{"formula": "As2O3", "sg": "P21", "case": "ultrathin sheet, 2 layers", "xc": "r2SCAN-L", "electron affinity χ [eV]": 2.2}